{"formula": "α-cristobalite SiO2(101) with 4.9 single silanols per nm²", "case": "band of the bend of OH bonded to Si (one mode per cell) at the reacting site after the step O-HfCl3* + H2S → O-HfCl2(SH)* + HCl (earlier: HfCl4 binds at O-H and loses Cl as HCl), 1.6 nm² cell", "xc": "r2SCAN+rVV10", "remark": "the product may have lower forms", "share of the assigned vibration in the band [%]": 74}
{"formula": "hydrogen-terminated silicon (100)-(2×1) with one hydrogen atom at each end of every dimer", "case": "band of the bend of CH bonded to two C and Ru (mixed with the C-C stretch of CH bonded to two C and Ru; skeletal bend at CH bonded to two C and Ru; the highest in wavenumber of 6 such; 2 modes per cell) at the reacting site after the step Si-H* + RuCp2 → Si-Ru(C5H5)* + CpH, 1.2 nm² cell", "xc": "r2SCAN+rVV10", "remark": "the product may have lower forms", "share of the assigned vibration in the band [%]": 47}
{"formula": "amorphous HfO₂ surface with 6.7 OH groups per nm²", "case": "band of the bend of OH bonded to Hf (mixed with the bend of OH bonded to two Hf; the higher in wavenumber of 2 such; one mode per cell), 1.2 nm² cell", "xc": "r2SCAN+rVV10", "remark": "one small patch, and a learned potential made the glass", "share of the assigned vibration in the band [%]": 58}